Task: estimate the HSE06 + spin-orbit coupling result for NaPd3Si2 (Imm2, no. 44).
Answer: Seebeck coefficient along c at zero doping and T = 300 K -1 μV/K, Seebeck coefficient along c at zero doping and T = 600 K 2 μV/K and Seebeck coefficient along c at zero doping and T = 900 K 7 μV/K